- zinc-blende boron monoarsenide, Cr incorporated on the B sublattice (Cr$_\text{B}$), lowest-energy structure taken separately for each charge: HSE06 (remark: a charge isn't stable at this strain; not checked against measurements) transition level above the valence band top at +2% biaxial strain in the (001) plane in the most favourable orientation (+1/0) -0.001 eV